Zn6Co6Mg (space group Immm), point defect V_Co[0] (site 1 of 2), 26-atom simulation cell / r2SCAN / mean density of states in a window of roughly ±0.4 eV centred on EF: 0.506 states/eV per atom / DOS spin polarization near EF: -31.75 % / total spin magnetic moment of the cell: 16.08 μ_B / maximum local spin moment: 1.803 μ_B
Ti5NbSi6 (space group Immm), point defect As_Si (site 1 of 3), on 1 of 12 sublattice sites / HSE06 / substitution energy: -0.10 eV
Co3Pt4Ni2 (space group C2/m), (001) surface, 15.0 Å film / r2SCAN / net magnetization: 1.06 μB/atom
ZrTi3Fe4H4 (space group Fmm2) / HSE06 (remark: doubtful: the cells may be in different spin or electronic states, so their differences needn't come from the stated change) / mean density of states in a window of roughly ±0.4 eV centred on EF: 0.325 states/eV per atom / ΔH_mix relative to TiFeH (Pmma) and ZrFeH (Pmma): 99.61 meV per atom
Hf5Te4 (space group I4/m) / SOGGA (remark: doubtful: it includes the strain energy of another functional's geometry) / formation energy: -0.72 eV/atom
GaZnCoRh (space group F-43m) / LDA / mean density of states in a window of roughly ±0.4 eV centred on EF: 0.633 states/eV per atom
Ga6InAs7 (space group Cm), point defect Bi_As (site 5 of 7), on 1 of 21 sublattice sites / HSE06 / calculated largest eigenvalue gap in the neighborhood of the Fermi level: 0.755 eV / calculated gap between the highest occupied and lowest unoccupied levels: 0.755 eV
Fe13Ge3 (space group Pm-3m) / PBEsol+DMFT / long-time d-shell moment in the paramagnet (maximum over sites): 2.419 μ_B / max. instantaneous d moment: 2.650 μ_B
SrSO3 (strontium sulfite) (space group P2_1/m), (010) facet, 5.3 Å thick film / r2SCAN / specific surface energy: 0.62 J/m^2
NbRhAl2 (space group P4/mmm), (110) surface, 10.4 Å film / PBEsol / mean density of states in a window of roughly ±0.2 eV centred on EF: 0.578 states/eV per atom
CaAuAl2 (space group Cmcm) / r2SCAN / formation energy: -0.62 eV/atom
Cs2NaCrF6 (space group Fm-3m), (110) surface, 9.2 Å film / r2SCAN+rVV10 / conduction band minimum below the vacuum level: 2.37 eV
A15 AuV3 (space group Pm-3n), point defect Al_Au, on 1 of 8 sublattice sites / HSE06 / mean density of states in a window of roughly ±0.4 eV centred on EF: 0.706 states/eV per atom
GaAgAu2Sc4 (space group R-3m) / vdW-DF2 (remark: doubtful: it includes the strain energy of another functional's geometry) / formation energy: -0.57 eV/atom
Sc3VRu4 (space group P4/mmm), (110) surface, 8.8 Å film / HSE06 / calculated energy band gap: 0.00 eV
PtNaRbAs2 (space group C2/c), point defect As_i[0], pure-element reservoirs, 30-atom supercell / MACE-MPA-0 (machine-learned potential) / formation energy E_f: 0.56 eV
BiPd4Pt4 (space group I4/mmm) / PBEsol (remark: without LO-TO splitting) / highest Γ-point phonon frequency: 186 cm-1
In4CuAg2 (110) (space group C2/m), 8.1 Å thick film / r2SCAN / specific surface energy: 0.79 J/m^2
Zn3HgBe2S6 (100) (space group C2), 5.6 Å thick film / HSE06 / specific surface energy: 0.52 J/m^2
ZnBa2NAs (space group P2_1/m), point defect In_Zn, on 1 of 8 sublattice sites / AM05 / calculated largest eigenvalue gap in the neighborhood of the Fermi level: 0.524 eV / calculated gap between the highest occupied and lowest unoccupied levels: 0.000 eV
2H-CuAlO2 (space group P63/mmc), Te substituting for Cu, 1 in 8 / MS0 (remark: doubtful) / total spin magnetic moment of the cell: 0.126 μ_B / maximum local spin moment: 0.029 μ_B
VO (space group R-3m), (11-20) surface, 5.3 Å film / r2SCAN (remark: doubtful) / mean NN distance: 2.045 Å / slab thickness between the outermost nuclei: 4.324 Å / shortest interatomic distance: 2.026 Å
Cd4Pt2Sr (space group P4_2/mnm), point defect Ir_Pt, on 1 of 8 sublattice sites / PET-OMat-S (machine-learned potential) / substitution energy: 1.35 eV
Zn2Au2PtPd3 (space group I4mm) / PET-OMat-S (machine-learned potential) / mean atomic volume: 15.5 Å3/atom